Calculated properties

Task: estimate the r²SCAN+rVV10 result for chalcopyrite ZnSnP2 in I-42d.
Answer: volume per atom 22.4 Å³/atom

Q: What does r²SCAN+D4 give for HfMo7S16 in Cm?
A: The net magnetic moment μ is 0.00 μ_B/atom.

Task: estimate the BEEF-vdW result for TaW7 in P4/mmm.
Answer: net magnetic moment μ 0.00 μ_B/atom

Q: What does HSE give for Pt3ZrC32S16F48 in P-1?
A: The calculated energy band gap is 0.57 eV.

Task: estimate the r²SCAN result for Pd3Se8 in R-3.
Answer: shear elastic modulus 12 GPa and modulus of elasticity in tension 35 GPa

Q: What does HSE06, as a correction to r²SCAN+rVV10 give for a (100)-oriented surface of ZnGa2O4 spinel?
A: The IP_HSE06 is 7.54 eV and the hybrid-functional (HSE06) electron affinity at the most stable facet is 3.13 eV.

Task: estimate the r²SCAN+rVV10 result for SrPd2Bi2 in P21/m (remark: another defect is cheaper).
Answer: lowest energy change on exchanging the positions of two dissimilar atoms 1.56 eV

Task: estimate the r²SCAN+U result for Ba7Ca2Mn3V2O20 in R-3m.
Answer: shear elastic modulus 48 GPa and modulus of elasticity in tension 123 GPa